Sr2CuGaO3S [P4/nmm], O on S's site; hybrid DFT (HSE06) (remark: further charges may be stable); (0/2-) level relative to the valence band maximum: 1.45 eV; (0/2-) level's depth below the conduction band minimum: 0.61 eV
Y₃TaO₇ [C222₁, #20], Gd substituting for Y (GdY), Wyck. 4a, frac. coords. -0.03 0 0; r2SCAN with HSE06 band edges (remark: Its formation energy is below zero at every Fermi level, so either the crystal takes up this defect in bulk, or a competing phase that would limit it isn't listed, or that is only the error of Gd's chemical potential); number of unpaired electrons outside 4f shells in charge state +3: 1; number of unpaired electrons outside 4f shells in charge state +2: 0.00; number of unpaired electrons outside 4f shells in charge state +1: 1; number of unpaired electrons outside 4f shells in charge state 0: 0.00; number of unpaired electrons outside 4f shells in charge state -2: 0.00
Zn₂P₂S₆ [C2/m, #12], Br substituting for S (BrS), 8j position, fractional coordinates 0.25, 0.33, 0.25, at the defect's most favourable allowed chemical potentials; r2SCAN+rVV10 with HSE06 band edges (remark: further charges may be stable); defect formation energy E^f for a mid-gap Fermi level: 1.59 eV
(100)-oriented Ba₂BiAlS₅ surface [Cmc2₁, #36], top layer Ba₂BiAlS₅, then Ba₂BiAlS₅; r2SCAN+rVV10; ESS − EV (filled surface states): 0.22 eV; bulk CBM minus lowest unoccupied surface-state energy: 0.36 eV; direction-averaged surface stress (tensile positive): -0.1 N/m
(100)-oriented BaSm₂PtO₅ surface [P4/mbm, #127], top layer Sm, then 2 O, from the bulk band edges; DFT (r2SCAN) (remark: 4f levels left out); valence band maximum below the vacuum level: 3.54 eV
Cu2GaAlO4 [P-3m1], Ga on Al's site, in the growth that favours it most; r2SCAN with HSE06 band edges; formation energy at the VBM for charge state 0: 0.06 eV
Zr₃Al₃C₅ [P6₃/mmc, #194], neutral Zr vacancy (VZr), under Zr-rich growth conditions, lattice site 4f (1/3, 2/3, 0.6); DFT (r2SCAN); unrelaxed E_form: 8.32 eV; ΔM_tot: 0.0 μ_B
Ta₂BSe₂ [R3̄m, #166]; r2SCAN+rVV10; first-neighbor distance r(Ta–B): 2.30 Å; first-neighbor distance r(Ta–Se): 2.60 Å